PBE run on VAu4Cd in P21 finished: volume = 18.3 Å3/atom
PET-OMat-S (machine-learned potential) run on NiMnO3 in R3 finished: volume = 9.9 Å3/atom
PBEsol run on RbMg4YAs4 in P2/m finished: volume = 24.2 Å3/atom
PBEsol run on TaNbS8 in P422 finished: volume = 18.2 Å3/atom